First-principles data

With ωB97M(2)//PBE0-D3(BJ), we obtain for the gas-phase reaction PEt3 → PEt2 + Et a BDE at 298 K of 303.6 kJ/mol.
Calculations on an O atom (bonded to 1 Ga and 3 Zn; 2.98 Å from the defect) at an O vacancy holding one H (charge +1; as H on metal; the missing O was bonded to 2 Ga and 1 Zn; nearest metals Ga at 1.7 Å, Zn at 2.9 Å, Ga at 3.0 Å, Zn at 3.4 Å and Zn at 3.4 Å) in amorphous gallium zinc oxide with an atomic Ga:Zn ratio of 1:2 with DFT-r2SCAN (remark: such values missed their lab check; a learned potential made the glass; the sign means little, as η is near 1) yield a C_Q(¹⁷O) of 3.44 MHz and a η (EFG) of 0.98.
With r2SCAN+rVV10, we obtain for the reaction O-SiMe3* + AlCl3 → O-AlCl2* + SiMe3Cl (inhibitor's displacement; following O-H* + SiMe3(NMe2) → O-SiMe3* + HNMe2; the grafted Si is bonded to one O of the surface) on α-cristobalite SiO2(101) with 4.9 single Si-OH groups per nm² (surface supercell of 1.63 nm²) a ΔE_ZPE of adsorption, prior to reaction of 0.03 eV.
With ωB97M-V//ωB97X-D3(BJ), we obtain for the gas-phase dissociation Ga(SiMe3)Cl2⁺ → GaCl2 + SiMe3⁺ (remark: not checked against measurements) a ΔE_diss(0 K) of 0.43 eV.
Calculations on W substituting for Al at the (101)[010] symmetric tilt grain boundary in θ-CuAl2 (1.08 solute atoms per nm²) with LAK + Landauer transport (remark: the same calculation in r2SCAN missed its lab check on pure metals' clean boundaries; a lower structure of the clean boundary exists; may not be converged) yield a solute-induced increase in specific grain boundary resistance of 0.197 fΩ m², a specific resistance of 0.874 fΩ m², a R̄ of 45.5 % and an areal Landauer conductance of 0.5211 ×10¹⁵ S/m².
Calculations on the etch step (*Ge)2(*SiH)GeH + HF(g) → (*Ge)2GeHF + *SiH2 (HF breaking the Ge-Si dimer bond) on H-terminated Si0.5Ge0.5(100)-(2×1) surface with one H per dimer atom (cell area 1.22 nm²) with transition-state theory on HSE06-D3(BJ)//r2SCAN+rVV10 (remark: r2SCAN+rVV10 missed its lab check on barriers; one random arrangement of the alloy) yield a log10 of the pseudo-first-order rate constant in s⁻¹ per free site, from the gas at 1 Torr and 25 °C of -20.2, a log10 of the pseudo-first-order rate constant in s⁻¹ per free site, from the gas at 1 Torr and 250 °C of -10.1, a log10 of the pseudo-first-order rate constant in s⁻¹ per free site, from the gas at 1 Torr and 600 °C of -4.6 and a log10(k/s⁻¹) from the adsorbed state at 25 °C of -13.2.
With DFT-r2SCAN, we obtain for an O atom (bonded to 2 Ga and 1 Zn; 1.71 Å from the defect) at interstitial H (charge +1; as a hydroxyl; nearest metals Ga at 2.2 Å, Zn at 2.4 Å, Zn at 2.5 Å, Zn at 2.6 Å and Ga at 2.7 Å) in amorphous gallium zinc oxide with an atomic Ga:Zn ratio of 1:1 (remark: not checked against measurements; a learned potential made the glass; without the cell's charged background, about 0.2 eV higher per unit of positive charge; with the core hole its sign may differ) an O 1s XPS binding energy shift (initial-state approximation) referenced to the mean of all O sites in the defect-free film of 0.60 eV and a ΔE_B(O 1s, initial state) with respect to the same site in the defect-free cell of 0.29 eV.
Calculations on an O vacancy with added F (charge -1; 1.1 Å into the amorphous Al2O3 from the interface; nearest its centre are F at 0.0 Å, Al at 1.7 Å and Al at 1.8 Å) in a stack of amorphous Al2O3 on amorphous SiO2 with PBEsol on HSE06 geometries (remark: atoms' shifts narrowly missed their lab check; one small model of the interface; atoms move off their sites) yield a defect-induced O 1s BE shift in the initial-state approximation (one atom, 2.7 Å from the defect center) of -0.54 eV, a defect-induced O 1s BE shift in the initial-state approximation (one atom, 2.8 Å from the defect center) of -0.62 eV, a defect-induced O 1s BE shift in the initial-state approximation (one atom, 2.9 Å from the defect center) of -0.48 eV, a defect-induced O 1s BE shift in the initial-state approximation (one atom, 3.0 Å from the defect center) of -0.44 eV, a defect-induced Si 2p BE shift in the initial-state approximation (one atom, 3.0 Å from the defect center) of -1.28 eV and a defect-induced O 1s BE shift in the initial-state approximation (one atom, 3.2 Å from the defect center) of -0.52 eV.